First-principles data

crystal, symmetry, case, method, remark, result, expt.
Heusler TiRu2Al, Fm-3m, -, LDA, doubtful: it includes the strain energy of another functional's geometry, formation enthalpy -0.8 eV per atom, -
AlGa2Sr2, "Immm, orthorhombic", -, HSE06, without LO-TO splitting, highest-frequency Γ mode without LO–TO splitting 341 1/cm, -
Al2Pt3Mo, "P4/mmm, tetragonal", -, r2SCAN, without LO-TO splitting, highest-frequency Γ mode without LO–TO splitting 356 1/cm, -
RbCN, "Pmmn, orthorhombic", -, LDA, without LO-TO splitting, highest-frequency Γ mode without LO–TO splitting 2125 1/cm, -
Ga2TiMg5, "C222, orthorhombic", -, HSE06, -, formation enthalpy 0.0 eV per atom, -
CuRuTa, "I4mm, tetragonal", -, r2SCAN, -, (ρλ)_ab 37.35 10⁻¹⁶ Ω m²; c-axis resistivity–mean free path product 63.29 10⁻¹⁶ Ω m², -
V3NbPt4, "I4/mmm, tetragonal", -, PBEsol, -, "near-Fermi-level density of states (DOS, window half-width ≈ 0.2 eV) 0.661 states/eV per atom", -
Al2Cu2S3Te, "C2, monoclinic", +2.25% biaxial strain in the (100) plane, r2SCAN, -, calculated Eg (direct) 1.512 eV, -
ZrPtSe2Te2, P3m1, +0.75% uniaxial strain along [11-20], r2SCAN, -, calculated E_gap 0.0 eV, -
cubic Zr3N4, -, "+2% biaxial strain in the (001) plane, other dimensions held", PBEsol, -, E_strain 14.00 meV/atom; mean in-plane stress (negative in compression) 9.546 GPa, -
CsNO2, "Imm2, orthorhombic", -, LDA, without LO-TO splitting, highest-frequency Γ mode without LO–TO splitting 1346 1/cm, -
PbSe, "P63/mmc, hexagonal", -, PBEsol, -, mass density 8.262 g/cm³; ⟨dNN⟩ 3.069 Å; unit cell dimension a 4.213 Å; unit-cell parameter c 7.483 Å; mean bond length between the Se site and its 6 nearest neighbours 3.069 Å, "PbSe (cubic, Fm-3m): density = 8.15 g/cm³"